r²SCAN run on Cu2ZnGeS2Se2 (space group Pmn21, #31), (010) surface, slab thickness = 13.2 Å finished: mean nearest-neighbour distance = 2.288 Å, slab thickness between the outermost nuclei = 11.32 Å, minimum nearest-neighbour distance = 2.212 Å
r²SCAN run on GdP5 (space group P21/m), (001) surface, 15.5 Å film finished: IP = 4.9 eV